Simulation summary

1. (Sr, Hf)-codoped w-AlN with Sr on 8.33% and Hf on 8.33% of cation sites, unstressed, disorder represented by a single Al40Sr4Hf4N48 quasirandom cell: r2SCAN+rVV10 mean basal-plane Born effective charge of N (⊥ c) -2.64 e, mean Z*33 of N (3 ∥ c) -2.81 e
2. RhAl in Pm-3m, randomly placed interstitial N atoms, 11.8 per 100 lattice sites: PBEsol (remark: a cell changed shape, which a film might not allow; not fully relaxed) typical N–N nearest-neighbor distance 2.77 angstrom, typical dNN(N→Al) 1.86 angstrom, typical dNN(N→Rh) 2.06 angstrom, typical Al–Al nearest-neighbor distance 2.86 angstrom, typical dNN(Al→Rh) 2.48 angstrom, typical Rh–Rh nearest-neighbor distance 2.86 angstrom
3. a-Al2O3 (7.2 OH/nm²), reaction [C6H6N]* + Mo(MeCp)(CO)2(NO) → [C6H6N]Mo(MeCp)(CO)(NO)* + CO (Mo(MeCp)(CO)2(NO) = dicarbonyl(methylcyclopentadienyl)(nitrosyl)molybdenum) at a full inhibitor layer of aniline (bound by aniline + OH* → C6H6N* + H2O; 4.5 per nm²), less one molecule per cell,, slab cell with a surface area of 1.11 nm²: optB88-vdW//r2SCAN+rVV10 (remark: not checked against measurements; an unconfirmed saddle; one patch of a glass that a learned potential made; the slab has a lower form) ETS relative to the separated reactants 1.37 eV, activation barrier from the adsorbed state 2.20 eV
4. substrate-free Hf0.5Zr0.5O2 film 5 cation layers thick, cut parallel to the (111) plane of the non-polar Pbcn crystal, indexing cell: 4.9 × 5.7 × 5.2 Å, cation order: alternating Hf/Zr planes, biaxial strain: +1.5%, adsorbates: none: one-shot HSE06 on r2SCAN+rVV10 orbitals and geometries (remark: not checked against measurements; the k-mesh can miss a band edge) electron affinity (E_vac − bulk EC), higher-E_vac face 2.21 eV, EA (bulk band edge, lower-vacuum-level surface) 2.10 eV
5. InGaZnO4 in the amorphous state, Ga atom (bonded to 5 O; 3.94 Å from the defect) at an O vacancy holding one H (charge +1; as H on metal; the missing O was bonded to 2 In and 1 Ga; nearest metals Ga at 1.9 Å, In at 2.1 Å, In at 2.7 Å, In at 3.5 Å and In at 3.6 Å): r2SCAN (remark: not checked against measurements; a learned potential made the glass; without the cell's charged background, about 0.2 eV higher per unit of positive charge; with the core hole its sign may differ) initial-state contribution to the Ga 1s binding energy shift from the average over Ga atoms in the defect-free film 0.02 eV, initial-state gallium 1s core-electron binding energy minus that of the same atom without the defect -0.01 eV
6. gas-phase reaction Zr(OMe)3(OEt) → ZrH(OMe)3 + MeCHO: transition-state theory on CCSD(T)//ωB97M-V (remark: not checked against measurements; the saddle lies below the separated products) log10 of the first-order rate coefficient at the high-pressure limit, in s⁻¹, at 200 °C -10.1, log10 of the first-order rate coefficient at the high-pressure limit, in s⁻¹, at 300 °C -6.0, log10 of the first-order rate coefficient at the high-pressure limit, in s⁻¹, at 400 °C -3.1
7. NH2/NH-terminated a-Si3N4 (4.3 NH2 nm⁻², 4.3 NH nm⁻²), Cl atom (in Cl3Hf; bonded to Hf; one of 3 alike) of the adsorbed product of the step N-H* + HfCl4 → N-HfCl3* + HCl, surface coverage 0.86 nm⁻²: r2SCAN+rVV10 (remark: one small patch, and a learned potential made the glass; the surface is metastable, as it has a lower form; the product may have lower forms) d(Cl–Hf) 2.41 angstrom, height relative to the topmost heavy atom of the surface before adsorption 0.3 angstrom
8. non-crystalline SiO2 on top of a single MoS2 monolayer, Si atom (bonded to 4 O at 1.61 to 1.64 Å; 1.9 Å into the amorphous SiO2 from the interface) in a stack: HSE06 ΔSCF on HSE06+D3(BJ) geometries (remark: atoms' shifts narrowly missed their lab check; one small model of the interface; the frozen core made Si's shifts 12% too large in test molecules) Si 2p chemical shift from the average binding energy in the bulk-like region of the amorphous SiO2 -0.39 eV
9. gas-phase dissociation RhCp(CO)(PF3) → RhCp(PF3) + CO: r2SCAN-D4//ωB97X-D3(BJ) (remark: not checked against measurements; a ground state's spin is unsure) bond strength (BDE, 0 K) 2.73 eV
10. metathesis reaction Hf(CH3O)4 + AlH3 → HfH(CH3O)3 + AlH2(CH3O) in the gas phase: PBE0-D3(BJ)//ωB97X-D3(BJ) (remark: not checked against measurements) TS enthalpy at 298 K relative to separated reactants (singlet pathway, step 2 of 2) -90.6 kJ mol⁻¹
11. gas-phase reaction [AlH2(NEtMe)]2 → 2 AlH2(NEtMe): a collision-limit estimate on ωB97M(2)//PBE0-D3(BJ) (remark: not checked against measurements) log10 of an upper bound on the high-pressure rate constant in s⁻¹ at 200 °C -4.4, log10 of an upper bound on the high-pressure rate constant in s⁻¹ at 300 °C 0.0, log10 of an upper bound on the high-pressure rate constant in s⁻¹ at 400 °C 3.1
12. brookite TiO2:Ce (2 Ce_Ti in 8 f.u.), one quasi-random cell, stress-free, space group Pc: r2SCAN+rVV10 (remark: not checked against measurements; the brookite cell's phonons weren't tested) mean cerium–ligand distance 2.219 angstrom, CN_eff(Ce) 5.9, mean titanium–ligand distance 1.933 angstrom, CN_eff(Ti) 5.3
13. MoSi2(10-11) surface reaction CH3NCH2* → CH3NCH* + H* (hexagonal crystal structure, Si-terminated slab): r2SCAN+rVV10//rev-vdW-DF2 (remark: not checked against measurements) energy of reaction with all species adsorbed separately -0.12 eV
14. a-InGaO (In:Ga = 1:1), O atom (bonded to 2 In and 2 Ga; 2.51 Å from the defect) at an O vacancy holding one H (charge -1; as H on metal; the missing O was bonded to 3 In and 1 Ga; nearest metals In at 2.0 Å, Ga at 2.1 Å, In at 2.2 Å, In at 2.4 Å and Ga at 3.2 Å): HSE06 on r2SCAN geometries (remark: such values missed their lab check; a learned potential made the glass; it may ionize in a larger cell; metals trap two of the electrons, and in HSE06 such forms are almost never as stable as charge +1) C_Q (e²qQ/h) of ¹⁷O 3.25 MHz
15. amorphous SiO2 with 4.1 Si-CH3 per nm², etch step (*O)3Si(CH3) + H2O(g) → (*O)3Si(OH) + CH4(g) (H2O replacing CH3), at the Si that starts bonded to O at 1.61, O at 1.64, O at 1.66 and C at 1.84 Å, whose 1.84 Å bond breaks, 1.45 nm² cell: transition-state theory on HSE06-D3(BJ)//r2SCAN+rVV10 with a CCSD(T) cluster correction (remark: r2SCAN+rVV10 missed its lab check on barriers; may include the release of crowding strain; one patch of a glass that a learned potential made; one site of one small amorphous model) base-10 logarithm of the reaction rate in s⁻¹ per unoccupied site, starting from the gaseous reactant at 1 Torr and 25 °C -32.2, base-10 logarithm of the reaction rate in s⁻¹ per unoccupied site, starting from the gaseous reactant at 1 Torr and 250 °C -17.5, base-10 logarithm of the reaction rate in s⁻¹ per unoccupied site, starting from the gaseous reactant at 1 Torr and 600 °C -9.6, log10 of the rate constant in s⁻¹ for reaction from the adsorbed state at 25 °C -28.1, log10 of the rate constant in s⁻¹ for reaction from the adsorbed state at 250 °C -11.3, log10 of the rate constant in s⁻¹ for reaction from the adsorbed state at 600 °C -2.4
16. H/Si(110) (H-capped everywhere but the reacting site), band of the rock of CH3 bonded to Si (mixed with the wag of SiH2 bonded to C and Si; Si-C stretch of CH3 bonded to Si; the lower in wavenumber of 2 such; one mode per cell) at the reacting site after the step SiH3CH3(g) → SiH2CH3* + H* (at two bonded surface atoms (bare Si and bare Si)), A_cell = 1.3 nm²: PBEsol (remark: not checked against measurements; the product may have lower forms; rough, from few k-points) per-cell infrared absorption intensity summed over x and y in the surface plane 15 km/mol